Q: What does DFT (r2SCAN) give for IrAs3 (Im-3)?
A: The net moment is 0.0 μB/atom.

Q: What does DFT (r2SCAN) give for Sc2PdGe (Fm-3m)?
A: The net moment is 0.0 μB/atom.